With transition-state theory on ωB97M-V//r²SCAN+rVV10, we obtain for HfCl4 adsorbed on a full inhibitor layer of aniline (bound by aniline + OH* → C6H6N* + H2O; 4.2 per nm²) on amorphous HfO2 with 6.7 OH per nm² (1.19 nm² cell, gas at 10 Pa) (remark: not checked against measurements; one patch of a glass that a learned potential made; with estimated vibrations) a log₁₀ of the equilibrium fractional surface coverage of the undissociated molecule at 250 °C, reactions excluded of -8.0.

Calculations on pyridine adsorbed on bare Ir(111) (coverage 0.98 per nm², intact) with rev-vdW-DF2 (remark: the same calculation in r2SCAN+rVV10 missed its lab check) yield an E_slab+ads − E_slab − E_ads,free of -1.88 eV.

Calculations on the Σ25 (534)[11-2] symmetric tilt grain boundary in CsCl-type RuAl with PBEsol (remark: not checked against measurements) yield a W_sep (work of separation) of 4.57 J m-2.

Calculations on the aqueous cleavage of the Si-O bond of Si(OH)2F-OH by F⁻ (3 further explicit waters, etchant at 1 mol/L, associative path) with PBE0-D3(BJ)/SMD//B3LYP-D4 (remark: this method missed its lab check) yield a Δ‡G at 25 °C (greatest increase from the reactants or any preceding local minimum) of 73.3 kJ/mol and a per-bond log10 TST rate (rate in s⁻¹) for 1 M etchant at T = 25 °C of -0.1.